In2AuNi2 (No. 127); r2SCAN; nearest neighbours (Ni–Ni): 2.54 Å; nearest neighbours (Ni–In): 2.60 Å; nearest neighbours (Ni–Au): 2.70 Å
Ga2Co11Ba6O26 (No. 164); HSE06; sizes of the largest moments within atomic spheres (Co): 2.93 μB; sizes of the largest moments within atomic spheres (O): 0.18 μB
NpI2Cl5 (No. 2); r2SCAN+rVV10; effective density of valence states at 300 K: 6.6e+20 per cm³; distance to the next valence band of its spin: 0.10 eV; distance to the valence top of the other spin: 0.06 eV
Ag5IrMg6 (No. 71); r2SCAN; states at the Fermi level per eV per atom of its element (Ir 5d): 0.59; states at the Fermi level per eV per atom of its element (Ag 4d): 0.031
RbIn2Sn2Cl7 (Imm2); r2SCAN+rVV10; electron mass (along c): 1.2 m_e; electron mass (along b): 1.7 m_e; electron mass (along a): 2.7 m_e
ZnAs2F8 (C2/c); r2SCAN+rVV10; quadrupole coupling size (As): 183 MHz; highest NQR line (As): 91.4 MHz
SbO5As (No. 15); r2SCAN; nearest neighbours (As–O): 1.68 Å; nearest neighbours (Sb–O): 1.92 Å
Al3Ag4Sr2 (No. 69); r2SCAN; reflectance (450 nm): 61 %; reflectance (550 nm): 63 %; reflectance (633 nm): 61 %; reflectance (650 nm): 62 %